When the reaction Sc(THF)* + 3 F* → Sc vacancy + ScF3(THF)(g) at a top Sc atom (originally bonded to 5 F) on 5-fold site on the ScF3(100) surface (1.62 nm^2 surface supercell) is calculated with rev-vdW-DF2//r²SCAN+rVV10 (remark: not checked against measurements; includes a rearrangement of the surface; the vacancy's form may be peculiar to r2SCAN+rVV10), the E_des of the etch product is 5.24 eV.
We ran r²SCAN+rVV10 on the reaction In(THF)* + 3 F* → In vacancy + InF3(THF)(g) at a top In atom (originally bonded to 3 O and 3 F) on fluorinated (111) facet of bixbyite In2O3 carrying 3.4 F per square nanometre (1.78 nm^2 surface supercell) (remark: not checked against measurements; a state may be metastable) and found that its E_des of the etch product is 5.97 eV.